Computed values

Within DFT-r2SCAN, silicon-site gallium (Ga_Si) (next to 4 Mo, 2 Si and 4 Ti) in monoclinic Mo₂Ti₄Si₅ (C2/c) (1 out of 20) is found to have a lattice constant a of 9.220 Å, a lattice constant b of 16.50 Å, a lattice constant c of 5.022 Å, a mean distance from the doped site to its 10 nearest neighbours of 2.691 Å and a change in volume per atom of 0.427 %.

A (0 0 1) slab of monoclinic V₂NiO₆ (C2/c) (thickness t = 8.0 Å) was studied in PET-OMat-S (machine-learned potential), where its surface energy equals 0.75 J/m².

trigonal TiZr₂HfN₄ (P3m1) was studied in PET-MAD-S 1.6 (machine-learned potential), where its shear modulus (Hill average) equals 173.1 GPa, its Young's modulus (Hill average) equals 416.2 GPa, its elastic constant C11 equals 476.1 GPa, its elastic constant C12 equals 99.41 GPa, its elastic constant C13 equals 99.66 GPa and its elastic constant C33 equals 548.0 GPa.

Within DFT-HSE06, a (1 1 0) slab of tetragonal Al₄CuCo₃ (P4/mmm) (thickness t = 8.0 Å) (remark: doubtful: it includes the strain energy of another functional's geometry) is found to have a surface energy of 2.14 J/m².

The (11-20) surface of Ti2CSb (P63/mmc) (8.0 Å film) was studied in DFT-PBEsol (remark: doubtful), where its density of states within about 0.2 eV of the Fermi level equals 0.629 states/eV per atom.

tetragonal PdKCsH₂ (I4mm) was studied in DFT-HSE06, where its calculated band gap equals 1.71 eV.

Within DFT-r2SCAN, monoclinic Sc₅RbTe₄Se₄ (Cm) is found to have a mean distance from Te to its 3 nearest neighbours of 2.908 Å and a mean distance from Se to its 3 nearest neighbours of 2.713 Å.

Within DFT-PBEsol, a (101̄0) slab of rhombohedral Ni₂RhBa₂ (R3̄m) (thickness t = 3.7 Å) (remark: doubtful: a label or description may not fit the structure that was computed) is found to have a density of states within about 0.2 eV of the Fermi level of 1.166 states/eV per atom, a spin polarisation near the Fermi level of -17.43 % and a largest spin moment on one atom of 0.420 μB.

tetragonal Al₂CoRu (P4mm) was studied in DFT-r2SCAN, where its density of states within about 0.4 eV of the Fermi level equals 0.520 states/eV per atom.

A (1 1 0) slab of tetragonal AlMg₂Ca₃ (P4/mmm) (thickness t = 10.8 Å) was studied in DFT (LDA), where its work function equals 3.24 eV.

A neutral ruthenium vacancy (V_Ru) in tetragonal RuNb₇ (I4/mmm) (Nb-rich limit, 32-atom supercell) was studied in DFT-PBEsol, where its formation energy equals 3.13 eV.

Tantalum-site titanium (Ti_Ta) in orthorhombic VNb₂TaN₄ (Pmm2) (1 out of 4) was studied in DFT-PBEsol, where its substitution energy equals -0.58 eV.

Within N12, a (1 0 0) slab of tetragonal MoTa₂Si₂ (P4/mbm) (thickness t = 6.5 Å) (remark: doubtful: the gap is so narrow that the bands may be crossed or inverted) is found to have a calculated smallest direct gap of 0.291 eV.

Within PET-OMAD-S+D3(BJ) (machine-learned potential), triclinic Al₄Au₃AgS₂Te₆ (P1) is found to have a formation energy of -0.25 eV per atom.

Within DFT-PBEsol, a (112̄0) slab of trigonal Al₃Pt₂ (P3̄m1) (thickness t = 8.4 Å) is found to have a work function of 4.83 eV.

Within LDA (VWN), In substituting for Ir in VIr3 (Pm-3m) (1 in 24) is found to have a density of states within about 0.4 eV of the Fermi level of 0.739 states/eV per atom.